| Crystal | Space group | Case | Theory | Remark | Formation energy [eV] |
|---|---|---|---|---|---|
| tetragonal LaRu2GeP | I4mm | neutral La self-interstitial, 25-atom supercell, referenced to the pure elements | HSE06 | doubtful: it includes the strain energy of another functional's geometry | 6.1 |